Calculated properties

Ag2SnPbBr6 (Cm), +1% biaxial strain in the (001) plane by PBEsol => energy relative to the unstrained cell 0.561 meV/atom, mean in-plane stress, positive in tension 0.255 GPa
ilmenite-type sodium niobium oxide, biaxially strained by +2% in the (0001) plane, cell otherwise fixed by PBEsol => energy relative to the unstrained cell 9.389 meV/atom, mean in-plane stress, positive in tension 5.629 GPa
rhombohedral bismuth(III) telluride, -3% [112̄0] uniaxial strain by GFN1-xTB (tight binding) => energy relative to the unstrained cell 2.423 meV/atom, uniaxial stress, positive in tension -0.840 GPa
half-Heusler PtTiGe, +2% [001] uniaxial strain, lateral dimensions fixed by PET-OMat-S (machine-learned potential) => energy relative to the unstrained cell 4.299 meV/atom, uniaxial stress, positive in tension 3.723 GPa
Sb4S3SeTe2 (R3m), +3.6% shear strain between [11-20] and [1-100] by r2SCAN+D3(BJ) => energy relative to the unstrained cell 2.771 meV/atom, shear stress 0.893 GPa
AlBN2 (P-4m2), +1.5% biaxial strain in the (110) plane by PBEsol => energy relative to the unstrained cell 4.841 meV/atom, mean in-plane stress, positive in tension 6.462 GPa
ZnAuNiY (R3m), +2.25% (0001) biaxial strain by SevenNet-l3i5 (machine-learned potential) => energy relative to the unstrained cell 7.562 meV/atom, mean in-plane stress, positive in tension 2.823 GPa
BiAuS₂ (R3̄m), +1.5% (0001) biaxial strain by PBEsol => energy relative to the unstrained cell 1.726 meV/atom, mean in-plane stress, positive in tension 0.651 GPa
Be₂KCsBr₆ (Cm), -0.75% (100) biaxial strain by r²SCAN => energy relative to the unstrained cell 0.437 meV/atom, mean in-plane stress, positive in tension -0.299 GPa
AlIn₂P₃ (P3̄m1), biaxially strained by -3% in the (0001) plane, cell otherwise fixed by CHGNet 0.3.0 (machine-learned potential) => energy relative to the unstrained cell 18.04 meV/atom, mean in-plane stress, positive in tension -4.892 GPa
MgNaRbO₂ (C2/c), +1.5% (001) biaxial strain by MACE-MPA-0 (machine-learned potential) => energy relative to the unstrained cell 2.023 meV/atom, mean in-plane stress, positive in tension 1.278 GPa
Ga₄SrBa₃Si₄ (P6̄m2), -1.5% [0001] uniaxial strain by PET-MAD-S 1.6 (machine-learned potential) => energy relative to the unstrained cell 1.602 meV/atom, uniaxial stress, positive in tension -1.314 GPa